Simulation summary

Ti<sub>4</sub>O<sub>5</sub> (I4/m), +1% biaxial strain in the (001) plane by r2SCAN -> lattice constant a 6.662 Å, lattice constant c 4.124 Å, density 4.925 g/cm³, mean distance to the nearest neighbour 2.042 Å, shortest distance from Ti to its first shell of neighbours 2.015 Å, longest distance from Ti to its first shell of neighbours 2.142 Å; vs experiment: unstrained Ti4O5 (tetragonal, I4/m): a = 6.632, c = 4.156 Å (phase stable below 720 C, X-ray diffraction)
Ag<sub>2</sub>SiSe<sub>3</sub> (Cmc2<sub>1</sub>) by r2SCAN -> lattice constant a 12.15 Å, lattice constant b 7.321 Å, lattice constant c 6.663 Å, density 5.386 g/cm³, mean distance to the nearest neighbour 2.380 Å
Ga7AlTe3Se5 (P3m1), at 4 GPa by HSE06+D3 -> lattice constant a 3.793 Å, lattice constant c 31.10 Å, density 5.539 g/cm³, mean distance to the nearest neighbour 2.456 Å, shortest distance from Se to its first shell of neighbours 2.439 Å, longest distance from Se to its first shell of neighbours 2.461 Å
Mg<sub>5</sub>ZnSe<sub>3</sub>Te<sub>3</sub> (P3m1), +0.75% biaxial strain in the (11-20) plane by HSE06 -> lattice constant a 4.371 Å, lattice constant c 21.43 Å, density 3.804 g/cm³, mean distance to the nearest neighbour 2.610 Å, shortest distance from Zn to its first shell of neighbours 2.483 Å, longest distance from Zn to its first shell of neighbours 2.682 Å
TiMoAs<sub>2</sub> (Pmc2<sub>1</sub>) by PBEsol -> lattice constant a 3.342 Å, lattice constant b 6.435 Å, lattice constant c 6.031 Å, density 7.519 g/cm³, mean distance to the nearest neighbour 2.499 Å
Hf<sub>4</sub>Nb<sub>4</sub>Mo (I4/mmm) by r2SCAN -> lattice constant a 10.21 Å, lattice constant c 3.346 Å, density 11.24 g/cm³, mean distance to the nearest neighbour 2.807 Å, shortest distance from Mo to its first shell of neighbours 2.818 Å, longest distance from Mo to its first shell of neighbours 2.818 Å
Li<sub>2</sub>HPS<sub>4</sub> (P1), -1% uniaxial strain along [100] by HSE06 (remark: doubtful: two programs disagree under PBEsol) -> lattice constant a 5.332 Å, lattice constant b 5.507 Å, shortest distance from H to its first shell of neighbours 1.349 Å, longest distance from H to its first shell of neighbours 1.349 Å
YCr2Si2 (I4/mmm), +1% biaxial strain in the (001) plane by PBEsol -> lattice constant a 3.898 Å, lattice constant c 10.49 Å, density 5.191 g/cm³, mean distance to the nearest neighbour 2.527 Å, shortest distance from Cr to its first shell of neighbours 2.406 Å, longest distance from Cr to its first shell of neighbours 2.406 Å